hybrid DFT (HSE06) run on tetragonal NiCuIn4 (No. 123), at 1.5 gigapascals finished: volume = 20 Å³ per atom
DFT (r2SCAN) run on monoclinic Ba2CaGeTe4 (No. 10) finished: lowest optical phonon at the zone centre (negative if imaginary) = -61.64 cm⁻¹, mean electronic relative permittivity = 7.961, long-wavelength refractive index (mean over directions) = 2.821